DFT results

Q: What does LAK on r2SCAN geometries give for a Zn atom (bonded to 4 O; 2.63 Å from the defect) at an O vacancy holding two H (charge +2; as one H on metal and a hydroxyl; the missing O was bonded to 1 In, 1 Ga and 1 Zn; nearest metals Ga at 1.8 Å, In at 2.4 Å, Zn at 2.5 Å, Zn at 3.0 Å and Ga at 3.6 Å) in amorphous InGaZnO4 (remark: such values missed their lab check; a learned potential made the glass; the sign means little, as η is near 1)?
A: The ⁶⁷Zn NQCC (C_Q) is -12.4 MHz.